DFT results

- rhombohedral PtNi$_{8}$LaCa$_{2}$ (space group R$\bar{3}$m): r²SCAN (ρλ)_max (worst transport axis) 19.4 ×10⁻¹⁶ Ω m², transport spin polarization 2 %
- tetragonal Pd$_{9}$MgY$_{2}$ (space group P4/mmm): r²SCAN yttrium 4d density of states at the Fermi energy per eV per yttrium atom 0.45, palladium 4d density of states at the Fermi energy per eV per palladium atom 0.67